HSE06+SOC predicts that hexagonal YMgTl in P6̄2m has an intrinsic carrier concentration n_i at T = 300 K of 1.6e+20 per cm³, an intrinsic carrier concentration n_i at T = 600 K of 2e+20 per cm³ and an intrinsic carrier concentration n_i at T = 900 K of 2.7e+20 per cm³.